First-principles data

| formula | symmetry | system | functional | remark | result |
|---|---|---|---|---|---|
| CeThNi4Al2 | P-6m2 | - | r²SCAN | - | net magnetization 0.0 μB/atom |
| orthorhombic CrCe2N3 | Immm | - | GGA-PBE | - | ρ 7.60 g/cm³; formation energy with respect to competing phases -68 meV atom⁻¹; cohesive energy 6.04 eV per atom; DOS at the Fermi level 0.43 per eV per atom |
| tetragonal EuBrF (europium fluorobromide) | P4/nmm | - | BEEF-vdW | the magnetic order is undecided | net magnetization 2.3 μB/atom |
| monoclinic ZnSrB2O5 | Pc | - | GGA-PBE | - | mean atomic volume 13 Å³/atom |
| tetragonal Al3Ga2ZnTa2 | P-4m2 | - | r²SCAN | - | formation energy per atom -0.3 eV per atom |
| orthorhombic Gd2EuO4 | Cmcm | - | GGA-PBE | - | mean atomic volume 15 Å³/atom |
| triclinic La3CI6 | P-1 | - | r2SCAN+rVV10 | - | formation energy per atom -1.5 eV per atom |
| trigonal WVCl6 | P-31m | - | r2SCAN+U+rVV10 | - | ρ 3.77 g/cm³ |
| tetragonal U2BaS4 | I-42d | - | GGA-PBE | - | mean atomic volume 23 Å³/atom |
| trigonal LaTlOSe | P-3m1 | - | r²SCAN | - | mean atomic volume 26 Å³/atom |
| Rb4OBr2 | I4/mmm | temperature: 300, carriers: electrons, doping: 19 | r²SCAN | - | calculated E_g^SOC 0.92 eV |
| monoclinic SbTe2 | C2/m | - | r2SCAN+rVV10 | - | formation energy per atom -0.1 eV per atom |